DFT results

Hf$_2$NiCu [Amm2, no. 38] | PBE | formation energy -0.30 eV/atom
Li3NbO4 [Pmn21] | r2SCAN | density 3.31 g/cm³ | energy above competing phases 21 meV/atom | cohesive energy 5.42 eV/atom
TiNi [I4/mmm] | r2SCAN | theoretical band gap 0.00 eV [experiment: TiNi (austenite, Pm-3m): band gap = 0 eV (metallic, no gap)]
Cu$_2$Be [P4$_1$22, no. 91], ISPIN = 1 | r2SCAN | density 7.23 g/cm³ | cohesive energy 3.87 eV/atom | states at Fermi level 0.30 per eV per atom